* fluorinated monoclinic HfO2(-111), with 18.3 F per nm², reaction Hf* + TMEDA(g) → Hf(TMEDA)* (TMEDA = tetramethylethylenediamine) at a top Hf atom (originally bonded to already come out onto the surface, 6.3 Å from its site, and has 6 F), in a rebuilt form of the surface, 1.31 nm² cell: r2SCAN+rVV10 (remark: not checked against measurements; the surface has many rebuilt forms, and lower ones may exist; the surface is metastable, as it has a lower form) energy change on ligand uptake -2.93 eV